HgSnSeTe (#46), pressurized to 1.5 GPa / TPSS / theoretical energy gap 0.0 eV
TaWC2 (P4/mmm), +1.5% biaxial strain in the (001) plane / PBEsol / V/N 11 Å³ per atom